## bare rutile SnO2(110), ligand transfer O* + BBr3 → O-BBr2* + Br*, which hands Br to a top Sn atom (originally bonded to 5 O), 1.29 nm² cell
rev-vdW-DF2//r²SCAN+rVV10 results
remark: not checked against measurements; sensitive to the slab's thickness
initial-state adsorption energy E_ads (negative values indicate binding): -0.91 eV
E(product) − E(separated reactants): -2.89 eV

## cubic Y2O3 in Ia-3, Al on Y's site next to N on O's site, charge +4, C1 symmetry, local vibrational mode: the 4th highest of 6, mainly a stretch of O-Al
DFT (r2SCAN) results
fractional contribution to the kinetic energy of the mode from one oxygen atom located 1.75 Å from the defect aluminum: 0.49
fractional contribution to the kinetic energy of the mode from one oxygen atom located 1.73 Å from the defect aluminum: 0.23
mode kinetic energy fraction on the defect Al: 0.21
displacement angle θ relative to ⟨111⟩ (defect Al): 15 deg

## stibnite Sb2S3 in Pnma, Mo on Sb's site, on the 4c site with 5 S neighbours at a mean 2.70 Å
hybrid DFT (HSE06) results
Mo–S nearest-neighbour bond length for charge +3: 2.20 Å
Mo dopant offset from the lattice site at q = +3: 0.28 Å
Mo–S nearest-neighbour bond length for charge +2: 2.22 Å
Mo dopant offset from the lattice site at q = +2: 0.25 Å
Mo–S nearest-neighbour bond length for charge +1: 2.40 Å
Mo dopant offset from the lattice site at q = +1: 0.34 Å

## bilayer of GaSe-type Ga2SSe (S-Ga-Ga-Se from the bottom) on GaSe in AbbA AbbA stacking, sites lettered from the bottom, anions in capitals, strained to a common lattice
optB86b-vdW results
remark: not checked against measurements; sensitive to the choice of valence shells
E_rel (reference: AbbA BccB stacking): 71.71 meV per unit cell
d_int (distance between the layers' facing atomic planes): 3.796 Å

## decomposition of chemisorbed or physisorbed CH3CH2CH2CH to surface-bound CH3CH2CH2C and H on Co/Si-terminated CoSi2(110)
harmonic transition-state theory on rev-vdW-DF2 results
remark: this method missed its lab check on barriers
lg(k_fwd/s⁻¹) at 200 °C: 0.3
lg(k_fwd/s⁻¹) at 300 °C: 2.6
lg(k_fwd/s⁻¹) at 400 °C: 4.2
log10(k_rev/s⁻¹) at 300 °C, per site at unit coverages: 5.1

## RuAl deposition by thermal ALD with successive exposures of aluminum-terminated RuAl(100) to Ru(C5H7O2)3, Al(CH3)3 and H2, doses: 10 Pa for 2 s then 100 Pa for 10 s then 100 Pa for 10 s, with 5 s purges, acac: acetylacetonate
a mean-field microkinetic model on optB88-vdW//rev-vdW-DF2 (worse than guessing on published processes) results
remark: this model missed its lab check; the model has no sink for the precursor's carbon, so any that stays limits growth; saturation is unsure, as dense layers rebuild the surface; no growth of RuAl, with solid Al2O3 favoured; that may be false, as this functional puts deposition too far uphill
net Al atom uptake per ALD cycle at 300 °C: 0.033 atoms/nm²
net Ru atom uptake per ALD cycle at 300 °C: 0.00 atoms/nm²

## CH2OH adsorbed on Rh(211) with a precoverage of 9.4 CO nm⁻², 1.07 nm² cell
rev-vdW-DF2 results
nearest surface Rh distance from adsorbate C: 2.15 Å
nearest surface Rh distance from adsorbate O: 2.17 Å
longest C-H bond length in the adsorbate: 1.10 Å
C–O bond distance in the adsorbate: 1.43 Å
O–H bond distance in the adsorbate: 0.99 Å

## hydroxylated (-111) face of monoclinic-phase HfO2 with singly coordinated OH at 2.3 nm⁻² and bridging OH at 2.3 nm⁻², band of the twist of CH2 bonded to C and Si (mixed with the rock of CH3 bonded to C; the higher in wavenumber of 2 such; one mode per cell) at the reacting site after the step O-H* + Si(nPr)Cl3 → O-Si(nPr)Cl2* + HCl, 1.3 nm² cell
DFT-PBEsol results
remark: such values missed their lab check in r2SCAN+rVV10; the product may have lower forms
band position (harmonic approximation): 1184 cm⁻¹

## amorphous In2O3 (a-In2O3), In atom (neighbours O at 2.05, 2.07 and 2.10 Å; H at 1.75 Å; nearest metal In at 3.40 Å; 1.75 Å from the defect) at interstitial H (charge -1; as H on metal; nearest metals In at 1.7 Å, In at 2.2 Å, In at 2.6 Å, In at 2.8 Å and In at 2.9 Å)
HSE06 ΔSCF on r²SCAN geometries results
remark: not checked against measurements; a learned potential made the glass; usually not the lowest form at this charge; without the cell's charged background, about 0.2 eV higher per unit of positive charge
In 3d BE shift vs. mean In BE of the defect-free film: 0.09 eV

## NiSi2 in Fm-3m, vacancy-mediated migration of sodium, on Si's site, paired with a vacancy of Si
DFT (r2SCAN) results
remark: not checked against measurements; activation energies built on it missed their lab check
barrier to long-range 3D migration: 1.48 eV
highest saddle-point energy for solute jumps, relative to the most stable solute–vacancy pair: 1.48 eV

## elementary step Mo((CH3)3CN)2Cl2* → Mo((CH3)3CN)2Cl* + Cl* on an Al-precovered (14.3 nm⁻²) Mo(110) slab, 1.75 nm² cell
harmonic transition-state theory on RPBE//rev-vdW-DF2 results
remark: may be too fast, as any rise to the separated fragments isn't counted
log10 of the fraction of gas-phase collisions with the surface that lead to reaction at 300 °C: -6.9

## pristine (111) facet of Ir, ordered monolayer of the phosphonic acid C12H27O3P (R-PO(OH)2 → RPO3* + H2, R = dodecyl)
rev-vdW-DF2 results
remark: not checked against measurements; a thicker slab probably binds a little more strongly; a small difference, which magnifies errors
incremental reaction energy per added molecule (3.93 → 4.49 nm⁻², negative if exothermic): -2.2 eV
incremental reaction energy per added molecule (4.49 → 5.24 nm⁻², negative if exothermic): -1.3 eV

## BN in F-43m, (Be_B–V_N) defect complex, charge -1, spin 1/2, about Cs symmetry, nucleus: N with 4 B at 1.54 to 1.57 Å, 4.08 Å from the atom with the most spin, mean of 2 alike
hybrid DFT (HSE06) results
Np↑ − Np↓ in the atom's PAW sphere: 0.011 electrons

## a-Al2O3-coated a-InGaZnO4, O atom (bonded to 3 Al at 1.81 to 1.98 Å; 4.8 Å from the defect's centre; 1.0 Å into the amorphous Al2O3 from the interface) at an O vacancy (charge 0; 2.0 Å into the amorphous Al2O3 from the interface) in a stack
r²SCAN ΔSCF on HSE06 geometries results
remark: atoms' shifts narrowly missed their lab check; one small model of the interface; includes a wider rearrangement of the stack
EB − ⟨EB⟩ for O 1s (average taken inside the amorphous Al2O3 without the defect): 0.58 eV

## α-quartz SiO2 in P3221, C on O's site next to interstitial Cu, net spin 1 μB at charge -2 and 0 μB at charge -3, in a metastable form at charge -2
DD-r²SCAN results
remark: one charge is never the lowest (negative U); an unsure charge correction
ΔQ (-2/-3): 1.86 amu^½ Å
largest single-atom relaxation between charge states -2 and -3: 0.11 Å

## non-crystalline ZrF4, reaction Zr* + 4 F* + Si(CH3)3(OCH3)(g) → Zr vacancy + ZrF3(OCH3)(g) + SiF(CH3)3(g) at a top Zr atom (originally bonded to 6 F), 1.39 nm² cell
r²SCAN+rVV10 results
remark: this method missed its lab check on which materials etch; one site of one small amorphous model
energy of the overall reaction per atom removed: 2.80 eV

## gas-phase silylation Ru(acac)2(CO)2 + SiH2Cl2 → Ru(SiHCl2)(acac)(CO)2 + Hacac, Hacac: acetylacetone (enol), acac: acetylacetonate
PBE0-D3(BJ)//ωB97X-D3(BJ) results
remark: not checked against measurements
enthalpy change from reactants to products at 298 K: -34.3 kJ/mol

## polar orthorhombic HfO2 (space group 29) with cation-site Gd at 6.25% and compensating O vacancies on 1.56% of the O sublattice, (111) film at -2% biaxial strain, one quasi-random Hf30Gd2O63 cell, uniform polarization reversal with the polar and spacer layers swapping roles
DFT (LDA) results
remark: not checked against measurements
energy barrier to polarisation reversal, ΔEb: 54.5 meV per formula unit
energy offset of the reversed-polarization state from the starting state, without dopant migration: 20.7 meV per formula unit
Psp (half the switching charge along c): 55.6 μC/cm2

## Al4Sb3As in P-43m, point defect W_Al, an ordered alloy, with the pure elements as reservoirs
r²SCAN+rVV10 with HSE06 band edges results
remark: not checked against measurements
defect formation enthalpy with the Fermi energy at midgap: 3.96 eV
ground-state defect charge for EF − EV = Eg/2: 1 e

## C in Fd-3m, (As_C–V_C) defect complex, net spin 1 μB at charge 0 and 0 μB at charge -1
DFT (r2SCAN) results
remark: such energies were too low in their lab check
vertical transition energy for radiative electron capture, initial charge state 0: 3.30 eV
vertical electron photoionization energy of the defect in charge state -1: 3.40 eV
vertical optical emission energy, defect to valence band, charge -1 before capture: 0.96 eV
E_opt (vertical), hole photoionization to the valence band from charge 0: 1.05 eV

## [Cu(C10H13N2O8)]⁻ anion in water, distorted octahedral, doublet, ligand bound by 2 amine N and 4 carboxyl O, protonated at carboxyl O; ligand, in any protonation state: ethylenediaminetetraacetate
B3LYP-D4/C-PCM with no outer waters results
shortest Cu–O bond distance to the ligand's carboxyl O: 1.991 Å
longest Cu–O(carboxyl) bond length: 2.497 Å
shortest Cu–N bond length to the ligand's amine N donors: 2.044 Å
longest copper–amine N bond length: 2.088 Å

## amorphous Ga2O3 (a-Ga2O3), O atom (neighbours Ga at 1.85 Å (which has 4 O), Ga at 1.88 Å (4 O), Ga at 1.92 Å (5 O)), defect-free, quenched sample 8, 1 eV broadening, energy scale calibrated to ZnO's measured peak
LAK with a full core hole on r²SCAN geometries results
remark: such values missed their lab check; a learned potential made the glass
E_onset (O K-edge, σ = 0.25 Mb): 533.12 eV
O K-edge XAS intensity-weighted average energy (IWAE, 528–548 eV): 538.71 eV
X-ray absorption peak energy Ep (O K edge, 1st of 4 peaks): 535.1 eV
O K-edge photoabsorption peak location (no. 2 of 4): 536.3 eV
O K-edge absorption peak energy (3rd of 4 peaks): 538.0 eV
energy position of peak 4 of 4 in the O K-edge X-ray absorption near-edge structure: 546.9 eV

## B at interstitial positions of the Σ5 (210)[001] symmetric tilt grain boundary in fcc Cu, one B atom per 0.14 nm² of boundary, pulled along its normal at 0 K with the lateral lattice held, 30-site bicrystal 3.6 Å across at its narrowest with boundaries 12 Å apart, strain counted from the clean bicrystal's length, tension positive
RPBE results
remark: not fully relaxed
normal component of stress at 26.25% extension: 10.6 GPa
normal component of stress at 27% extension: 11.4 GPa

## first transition state in the aqueous cleavage of the Si-H bond of Si(SiH3)(OH)2-H (a cluster model of silicon) by water (helped by NH3), 3 further explicit waters, etchant at 1 mol/L, associative path; at this point: Si-O forms and H transfer
ωB97M-V/SMD//B3LYP-D4 results
WBI of the Si–H bond to the leaving group: 0.86
IAO charge on the central Si atom: 1.21 e
IAO-derived partial atomic charge on the H being displaced: -0.21 e
WBI(Si–O, forming): 0.34

## gas-phase reaction MoOCl4 + Si(OH)(CH3)(OSiH3)2 → Mo(OSi(CH3)(OSiH3)2)(OH)Cl4, second reactant: a molecular model of a silanol beside a methyl; surface modeled: a low-k organosilicate
r²SCAN-D4//ωB97X-D3(BJ) results
remark: not checked against measurements
enthalpy change from reactants to products at 298 K: -3.3 kJ/mol

## theta-Al2O3 in C2/m, (V_O–V_O) defect complex, charge +1, spin 1/2, on the O site with 3 Al at a mean 1.83 Å and the O site with 3 Al at a mean 1.79 Å, about C1 symmetry, nucleus: Al with 5 O at 1.84 to 1.98 Å, 3.32 Å from the atom with the most spin
DD-PBE0 on HSE06 geometries results
remark: this charge is never the stable one
²⁷Al CQ: 8.65 MHz
integrated spin magnetization in the atom's Voronoi volume: 0.137 electrons

## In-Ga-Zn oxide (amorphous, 3:1:2 metal atomic ratio), In atom (neighbours O at 2.11, 2.12, 2.14 and 2.19 Å; H at 1.82 Å; nearest metal Zn at 2.95 Å; 1.82 Å from the defect) at interstitial H (charge -1; as H on metal; nearest metals In at 1.8 Å, Zn at 2.0 Å, Ga at 2.7 Å, In at 2.8 Å and Zn at 2.9 Å)
LAK ΔSCF on r²SCAN geometries results
remark: not checked against measurements; a learned potential made the glass; usually not the lowest form at this charge; includes a lasting rearrangement of the glass; without the cell's charged background, about 0.2 eV higher per unit of positive charge
In 3d BE shift vs. mean In BE of the defect-free film: -0.15 eV

## hafnon (HfSiO4), point defect F_O, net spin 1 μB at charge 0 and 0 μB at charge -1
HISS results
remark: one charge is never the lowest (negative U); such values missed their lab check
vertical transition energy for radiative electron capture, initial charge state 0: 0.54 eV
vertical electron photoionization energy of the defect in charge state -1: 4.69 eV
vertical optical emission energy, defect to valence band, charge -1 before capture: 3.52 eV
E_opt (vertical), hole photoionization to the valence band from charge 0: 7.66 eV

## SiHCl2 adsorbed on Ru/Si-terminated CsCl-type RuSi(110) precovered with 2.1 tmm per nm², 0.97 nm² cell, tmm: trimethylenemethane
rev-vdW-DF2 results
sum of net atomic Bader charges over the adsorbate: -0.16 e
ΔΦ (after minus before adsorption): 0.34 eV
highest harmonic vibrational frequency of the adsorbate: 2114 cm⁻¹

## gaseous Si(NMe2)(OEt), name: (dimethylamido)(ethoxo)silicon
G0W0@ωB97X-D3(BJ)//ωB97X-D3(BJ) results
remark: not checked against measurements
binding energy of occupied level 15, counted from the highest, with levels of like energy grouped: 20.4 eV
binding energy of occupied level 16, counted from the highest, with levels of like energy grouped: 20.9 eV
binding energy of occupied level 17, counted from the highest, with levels of like energy grouped: 23.0 eV
binding energy of occupied level 18, counted from the highest, with levels of like energy grouped: 24.1 eV
binding energy of occupied level 19, counted from the highest, with levels of like energy grouped: 27.8 eV
binding energy of occupied level 20, counted from the highest, with levels of like energy grouped: 30.8 eV

## rhombohedral AlLaO3, (N_O–Si_Al) defect complex, in its lowest form at each charge
DFT (r2SCAN) results
remark: rough, as the host's stress is far from linear; not checked against measurements
dε(+1/0)/dP, referenced to the VBM: -3 meV/GPa
d[EC − ε(+1/0)]/dP: -3 meV/GPa

## cleavage of TiCl4* into TiCl3* + Cl* on an Al3Ti(110) slab terminated by Al and pre-covered by 5.7 C2H5 per nm², 1.4 nm² cell
harmonic transition-state theory on r²SCAN+rVV10//rev-vdW-DF2 results
remark: the same calculation in rev-vdW-DF2 missed its lab check on clean surfaces' barriers; the program warned about an electronic state; the layer rearranges into a higher form than its reference, and a lower one may exist; only an estimate, as no saddle converged; may be too fast, as any rise to the separated fragments isn't counted
lg(k_fwd/s⁻¹) at 200 °C: 2.2
lg(k_fwd/s⁻¹) at 300 °C: 4.1
lg(k_fwd/s⁻¹) at 400 °C: 5.4
log10(reaction probability per collision from the gas) at 300 °C, site blocking by the layer ignored: -8.7